YIrO4 (space group P2_1/c), (0 0 1)-oriented surface, 3.6 Å thick by HSE06 => calculated E_gap 2.0 eV
ZrSeHI (space group R3m) by HSE06+D3(BJ) => calculated E_gap 2.3 eV
CdZnSiGeAs4 (space group I-4) by LDA => calculated E_gap 0.5 eV
BaGa2Ge2 (space group P-3m1) by EV93 => calculated E_gap 0.0 eV
NaBi2NbO6 (space group P2_1/c), (0 1 0)-oriented surface, 12.1 Å thick by GAM => calculated E_gap 2.7 eV
IrRh2In4, (10-11)-oriented slab, thickness ≈ 8 Å, indices referred to the ordered cell, Ga substituted for the outermost In by HSE06 => calculated E_gap 0.0 eV
Pt5Al (space group P-62m) by HSE12 => calculated E_gap 0.0 eV
Ti2Si (space group I4/mcm), (1 0 0)-oriented surface, 15.2 Å thick by PBEsol => calculated E_gap 0.0 eV
FeCoSi (space group P-62m), (10-10)-oriented surface, 5.1 Å thick by HSE06 => calculated E_gap 0.0 eV
V5Co (space group Cmmm), (0 1 0)-oriented surface, 12.2 Å thick by HISS => calculated E_gap 0.0 eV
CaNbBi2O8 (space group Cmmm), (0 1 0)-oriented surface, 10.7 Å thick by mTASK => calculated E_gap 0.0 eV
RhAg6Au2 (space group Immm) by r2SCAN => calculated E_gap 0.0 eV
Mg4ZnSSe4 (space group P1) by HSE06 => calculated E_gap 3.5 eV
BeZnSi2P4 (space group Ama2) by HSE06 => calculated E_gap 0.5 eV
Cs2CaI3Cl (space group Immm) by M06-2X => calculated E_gap 6.8 eV
Pt2AlIn2 (space group Cm) by HISS => calculated E_gap 0.0 eV